Computed values

Al2BNP2 [Cm, No. 8]; MS0 (remark: doubtful: it includes the strain energy of another functional's geometry); ΔEf -0.7 eV per atom